Formula & Space group & Case & Method & Remark & Highest phonon wavenumber at q = 0 (without LO–TO splitting) [1/cm] \\
\hline
GaTlLi2Te4 & No. 82 & - & PET-OMat-S (machine-learned potential) & without LO-TO splitting & 311 \\
Ag3AuTeSe & R3 & -1.6% biaxial strain in the (0001) plane & GGA-PBEsol & without LO-TO splitting & 188 \\